Simulation summary

OsSi₄As₄ in P1, No. 1
functional: r²SCAN shifted to the HSE06 gap
n(0): 3.60
electronic part of the relative permittivity (ε_el): 13.0
n at 589 nm: 4.12
zero-frequency electronic birefringence Δn(0): 0.127
double refraction for 589 nm light: 0.215
direct optical absorption onset E_onset at 1 μm⁻¹: 2.40 eV

Mo₂TeSe₃ in P3m1, No. 156
functional: r²SCAN+rVV10 shifted to the HSE06 gap
n(0): 3.72
electronic part of the relative permittivity (ε_el): 13.9
n at 589 nm: 4.48
zero-frequency electronic birefringence Δn(0): 0.794
double refraction for 589 nm light: 1.177
direct optical absorption onset E_onset at 1 μm⁻¹: 1.69 eV

CsBaCoF₆ in Imma, No. 74
functional: r²SCAN+U shifted to the HSE06 gap
n(0): 1.52
electronic part of the relative permittivity (ε_el): 2.31
n at 589 nm: 1.54
zero-frequency electronic birefringence Δn(0): 0.041
double refraction for 589 nm light: 0.047
V_d: 41

Ca2PtO4 in Pbca
functional: r²SCAN shifted to the HSE06 gap
n(0): 2.33
electronic part of the relative permittivity (ε_el): 5.42
n at 589 nm: 2.49
zero-frequency electronic birefringence Δn(0): 0.222
double refraction for 589 nm light: 0.354
direct optical absorption onset E_onset at 1 μm⁻¹: 2.61 eV

C₁₇H₁₄BrNO₄ in P1̄, No. 2
functional: r²SCAN+rVV10 shifted to the HSE06 gap
n(0): 1.83
electronic part of the relative permittivity (ε_el): 3.36
n at 589 nm: 1.90
zero-frequency electronic birefringence Δn(0): 0.268
double refraction for 589 nm light: 0.312
V_d: 17

Fr₂LiMn₃F₁₂ in R3̄, No. 148
functional: r²SCAN+U shifted to the HSE06 gap
n(0): 1.58
electronic part of the relative permittivity (ε_el): 2.48
n at 589 nm: 1.60
zero-frequency electronic birefringence Δn(0): 0.039
double refraction for 589 nm light: 0.030
V_d: 29

Ag₄MnGe₂S₇ in Cc, No. 9
functional: r²SCAN shifted to the HSE06 gap
n(0): 2.49
electronic part of the relative permittivity (ε_el): 6.22
n at 589 nm: 2.75
zero-frequency electronic birefringence Δn(0): 0.062
double refraction for 589 nm light: 0.119
direct optical absorption onset E_onset at 1 μm⁻¹: 2.25 eV

SrCrP₂O₇ in P2₁/c, No. 14
functional: r²SCAN+U shifted to the HSE06 gap
n(0): 1.64
electronic part of the relative permittivity (ε_el): 2.68
n at 589 nm: 1.65
zero-frequency electronic birefringence Δn(0): 0.008
double refraction for 589 nm light: 0.009
V_d: 75

Rb₃PaU₂As₆ in C2/m, No. 12
functional: r²SCAN+rVV10 shifted to the HSE06 gap
n(0): 3.15
electronic part of the relative permittivity (ε_el): 9.94
n at 589 nm: 3.47
zero-frequency electronic birefringence Δn(0): 0.818
double refraction for 589 nm light: 0.843
direct optical absorption onset E_onset at 1 μm⁻¹: 1.48 eV

Li₁₁Nb₁₂O₃₆ in P1, No. 1
functional: r²SCAN shifted to the HSE06 gap
n(0): 2.15
electronic part of the relative permittivity (ε_el): 4.62
n at 589 nm: 2.22
zero-frequency electronic birefringence Δn(0): 0.091
double refraction for 589 nm light: 0.112
direct optical absorption onset E_onset at 1 μm⁻¹: 2.82 eV

Cs₃Na₃CdBr₈ in R3̄m, No. 166
functional: r²SCAN+rVV10 shifted to the HSE06 gap
n(0): 1.70
electronic part of the relative permittivity (ε_el): 2.88
n at 589 nm: 1.73
zero-frequency electronic birefringence Δn(0): 0.016
double refraction for 589 nm light: 0.018
V_d: 32

Fr2WF7 in C2/c
functional: r²SCAN+U shifted to the HSE06 gap
n(0): 1.62
electronic part of the relative permittivity (ε_el): 2.61
n at 589 nm: 1.64
zero-frequency electronic birefringence Δn(0): 0.030
double refraction for 589 nm light: 0.031
direct optical absorption onset E_onset at 1 μm⁻¹: 5.61 eV